DFT results

Calculations on orthorhombic Cu4AgAl3 intermetallic (#51) with r²SCAN yield a worst-axis ρ0λ of 16.1 ×10⁻¹⁶ Ω m².
Calculations on Mg6Pd5Cu (Immm) with r²SCAN yield a worst-axis ρ0λ of 10.9 ×10⁻¹⁶ Ω m².
With r²SCAN, we obtain for orthorhombic VIrPd2 intermetallic (#40) a worst-axis ρ0λ of 46.2 ×10⁻¹⁶ Ω m².
With r²SCAN, we obtain for orthorhombic NiPS (#29) a worst-axis ρ0λ of 60.8 ×10⁻¹⁶ Ω m².
With r²SCAN+rVV10, we obtain for hexagonal cesium europium sulfide CsEuS2 (#194) a worst-axis ρ0λ of 283 ×10⁻¹⁶ Ω m² and a transport spin polarization of 100 %.
With r²SCAN, we obtain for Y4GeCBi (Cmcm) a worst-axis ρ0λ of 31.7 ×10⁻¹⁶ Ω m².
Calculations on YMnCo (Imma) with r²SCAN yield a worst-axis ρ0λ of 22.1 ×10⁻¹⁶ Ω m² and a transport spin polarization of 15 %.
Calculations on monoclinic Ca3Mg2Pd4 intermetallic (#12) with r²SCAN yield a worst-axis ρ0λ of 23.7 ×10⁻¹⁶ Ω m².
Calculations on Hf4Fe3Cu (P4/mmm) with r²SCAN yield a worst-axis ρ0λ of 28.5 ×10⁻¹⁶ Ω m² and a transport spin polarization of 28 %.
With r²SCAN, we obtain for tetragonal dysprosium cobalt boride DyCo2B2 (#139) a worst-axis ρ0λ of 18.7 ×10⁻¹⁶ Ω m².
Calculations on orthorhombic NbNiPt2 intermetallic (#59) with r²SCAN yield a worst-axis ρ0λ of 28.5 ×10⁻¹⁶ Ω m².
Calculations on monoclinic Y3Ni4Zn7 intermetallic (#12) with r²SCAN yield a worst-axis ρ0λ of 24.6 ×10⁻¹⁶ Ω m².